First-principles data

rev-vdW-DF2 run on Cl-doped Ru(10-11) (one substitutional dopant, site 0.3 Å below the surface), optimized geometry has Cl off its nominal site finished: vertical offset of Cl above the highest atoms of the clean substrate = 1.71 angstrom, off-site relaxation distance of chlorine = 2.34 angstrom, Cl–Ru nearest-neighbour distance = 2.38 angstrom, net Bader charge of Cl = -0.44 e, maximal displacement magnitude among host atoms = 0.05 angstrom